Calculated properties

With DFT-r2SCAN, we obtain for Ni3Al2ZnGa (space group #12) a V/N of 13 Å3/atom.

With DFT-r2SCAN, we obtain for SrZrPI (space group #160) an a-axis lattice constant of 4.101 Å and a c-axis length of 22.75 Å.

With DFT-PBEsol, we obtain for La3FeC3 (space group Cmcm) a mean density of states in a window of roughly ±0.4 eV centred on EF of 0.647 states/eV per atom, a spin polarization around the Fermi energy of -0.34 % and a largest local magnetic moment (spin contribution) of 0.371 Bohr magnetons.

With DFT-r2SCAN, we obtain for a neutral missing Ga atom (site 4 of 5) in Ga5Al2Sb7 (space group #160) (simulation box of 42 atoms) a mean radial displacement of the defect's first coordination shell (positive outward) of -0.231 Å and a maximum atomic displacement in the host lattice of 0.248 Å.

With DFT-PBEsol, we obtain for Ga-site Ni in wurtzite GaN (1 out of 18) a total spin moment per cell of 3 Bohr magnetons and a largest local magnetic moment (spin contribution) of 1.605 Bohr magnetons.

With DFT-r2SCAN, we obtain for MgCd2ZnO4 (space group C2/m) a calculated band gap Eg of 1.2 eV.

Calculations on Hf5ScMn2Ru4 (space group #139) with vdW-DF2 yield a calculated band gap Eg of 0.0 eV.

With WC, we obtain for a neutral missing Br atom (site 2 of 3) in Na3VBr6 (space group #5) (simulation box of 30 atoms) a total spin moment per cell of 7 Bohr magnetons and a largest local magnetic moment (spin contribution) of 2.341 Bohr magnetons.

With DFT-r2SCAN, we obtain for SrAuO2 (space group #166) a calculated band gap Eg of 0.0 eV.

Calculations on CdZnSe2 (space group #31) with PET-MAD-S 1.6 (machine-learned potential) yield a V/N of 26 Å3/atom.

Calculations on P-site Sb (next to 4 In) in In5GaP4As2 (space group #115) (1 out of 8) with MACE-MPA-0 (machine-learned potential) yield a substitution energy E_sub of 0.5 eV.

Calculations on a BaPd2SnSb(100) slab (space group #129) (slab thickness = 7.0 Å) with HISS (remark: doubtful: it includes the strain energy of another functional's geometry) yield a specific surface energy of 0.8 J m⁻².

With DFT-r2SCAN, we obtain for Se substituting for B in Sc2TiRh5B2 (space group P4/mbm) (1 in 8) an a-axis lattice constant of 9.256 Å, a c-axis length of 3.208 Å, an average nearest-neighbor distance at the 6-coordinate dopant site of 2.434 Å and a relative change in volume per atom of 2.641 %.

Calculations on O-site P (next to 2 Ir and 1 Mg) in MgIrO4 (space group #30) (1 out of 16) with DFT-r2SCAN (remark: doubtful) yield a substitution energy E_sub of 1.4 eV.

With MACE-MPA-0 (machine-learned potential), we obtain for a neutral Sb antisite on the Ta site in Ti2TaSb (space group #131) (32 atoms per supercell, pure elements as reference) a formation energy of 0.9 eV.

With DFT-HSE06, we obtain for the (100) surface of BaCoO3 (space group Cmcm) (11.4 Å film) an ionisation energy of 5.8 eV.

With HISS, we obtain for a MnSe2O5(001) slab (space group #15) (slab thickness = 5.1 Å) a total magnetic moment per atom of 0.6 μB per atom.

With rMS-RPBEl, we obtain for a neutral missing Sb atom (site 7 of 7) in InGa6Sb7 (space group #8) (42 atoms per supercell, pure elements as reference) (remark: doubtful: it includes the strain energy of another functional's geometry) a formation energy of 2.6 eV.

With DFT-HSE06, we obtain for a ZrCr2Al4(101) slab (space group #139) (slab thickness = 7.9 Å) (remark: doubtful: it includes the strain energy of another functional's geometry) a specific surface energy of 1.8 J m⁻².

With DFT-PBEsol, we obtain for the (11-20) surface of RbMgRhCl6 (space group P312) (12.5 Å film) a specific surface energy of 0.4 J m⁻².

Calculations on a ZrRhZnIn(110) slab (space group #216) (slab thickness = 4.6 Å) with DFT-r2SCAN yield a specific surface energy of 1.4 J m⁻².

Calculations on TaMoN2 (space group #187) with DFT-r2SCAN yield a heat of formation of -0.8 eV/atom.

With DFT-HSE06, we obtain for Ag-site Zn in AgCuIn2Te4 (space group #121) (1 out of 4) a calculated largest eigenvalue gap in the neighborhood of the Fermi level of 0.602 eV and a calculated ε(lowest unoccupied) − ε(highest occupied) of 0.000 eV.

With TM, we obtain for HfTiAuCu (space group #99) a mean density of states in a window of roughly ±0.4 eV centred on EF of 0.558 states/eV per atom.

Calculations on CdHg3Se3Te (space group #160) with Stillinger-Weber (force field) yield a V/N of 29 Å3/atom.

With DFT-r2SCAN, we obtain for a neutral missing Bi atom in Sr2AlBiO6 (space group #14) (simulation box of 40 atoms) (remark: doubtful: two programs disagree under PBEsol) a total spin moment per cell of 5 Bohr magnetons.

Calculations on a Pt4ZnAl3(100) slab (space group #139) (slab thickness = 4.0 Å) with DFT-PBEsol yield a work function of 4.9 eV.

With BLYP, we obtain for the (110) surface of Fe5Al4Si (space group P4/mmm) (8.0 Å film) (remark: doubtful: it includes the strain energy of another functional's geometry) a specific surface energy of 1.3 J m⁻².

With DFT-PBEsol, we obtain for Cd substituting for Bi in Zr4Bi3 (space group I-43d) (1 in 12) a substitution energy E_sub of 0.9 eV.

Calculations on a neutral missing Si atom in B20 TcSi (simulation box of 32 atoms) with DFT-PBEsol yield a mean density of states in a window of roughly ±0.4 eV centred on EF of 0.739 states/eV per atom.

Calculations on a FeCo5Pd(11-20) slab (space group #160) (slab thickness = 6.3 Å) with DFT-PBEsol yield a specific surface energy of 2.5 J m⁻².

Calculations on Mg2Ga2Al3 (space group #12) with vdW-DF3-opt1 yield a mean density of states in a window of roughly ±0.2 eV centred on EF of 0.292 states/eV per atom.